## single Co atom adsorbed on a pseudomorphic Ir bilayer on Ru(0001)
r²SCAN+rVV10 results
remark: the added element's arrangement is assumed
distance to the nearest Ir atom (at its lowest site): 2.42 Å
height above the clean surface's outermost atom (at its lowest site): 1.84 Å
Bader charge (at its lowest site): 0.51 e
magnitude of its Hirshfeld spin moment (at its lowest site): 2.27 μB
energy in the hcp hollow less that in the fcc hollow: -0.056 eV

## a single Au adatom on Ir(111) under 3% of biaxial tension
r²SCAN+rVV10 results
remark: the program warned about an electronic state
distance to the nearest Ir atom (at its lowest site): 2.68 Å
height above the clean surface's outermost atom (at its lowest site): 2.10 Å
Bader charge (at its lowest site): -0.09 e
magnitude of its Hirshfeld spin moment (at its lowest site): 0.00 μB
energy in the hcp hollow less that in the fcc hollow: 0.088 eV